DFT results

| Compound | System | Theory | Remark | log10 of the forward rate constant in s⁻¹ at 200 °C, per site at unit coverages | log10 of the forward rate constant in s⁻¹ at 300 °C, per site at unit coverages | log10 of the forward rate constant in s⁻¹ at 400 °C, per site at unit coverages | lg(k_rev/s⁻¹) at 300 °C, site-normalised, unit coverages |
|---|---|---|---|---|---|---|---|
| reaction Ru(dmpd)* + H* → Ru* + Hdmpd* on Ru(10-11) | Hdmpd: 2,4-dimethyl-1,3-pentadiene, dmpd: 2,4-dimethylpentadienyl | harmonic transition-state theory on r²SCAN+rVV10//rev-vdW-DF2 | the same calculation in rev-vdW-DF2 missed its lab check on barriers; close to its periodic image, so may depend on the cell's size; the saddle is only one stage's, and another may be higher; DFT didn't follow the whole path; an earlier saddle may be higher | -2.6 | 0.1 | 2.1 | 6.5 |
| reaction Rh(acac)* + O* → Rh(CH3C(O)CHC(CH2)O)* + OH* on Rh(111) | acac: acetylacetonate | harmonic transition-state theory on RPBE//rev-vdW-DF2 | the barrier may be too low, as DFT didn't follow the whole path | 0.0 | 2.1 | 3.5 | 3.6 |